{"compound": "hexagonal InB2N3", "space_group": "P6_3/m, No. 176", "system": "at 1 GPa", "method": "r²SCAN+rVV10", "electron effective mass [electron masses]": 0.30}
{"compound": "monoclinic Nb2Ru7", "space_group": "C2/m, No. 12", "method": "PET-OMat-S (machine-learned potential)", "remark": "without LO-TO splitting", "highest zone-center phonon [cm⁻¹]": 335}
{"compound": "triclinic Cu2CdGeSeS3", "space_group": "P1, No. 1", "method": "DFT-PBEsol", "volume [Å³ per atom]": 20}
{"compound": "monoclinic CdSnS", "space_group": "P2_1/m, No. 11", "method": "DFT-HSE06", "calculated band gap [eV]": 0.0}